Calculated properties

Formula & Case & Theory & Remark & Excess energy of C on a substitutional site over the most favorable C configuration there [eV] \\
\hline
C diffusion along the coincidence interface of Mo(110) with two sheets of graphene & matched at 16:22 surface cells, rotated by 6.2°, graphene strained by -0.1% and -2.6% & r2SCAN+rVV10 & the same calculation in r2SCAN missed its lab check; an idealized interface & 1.14 \\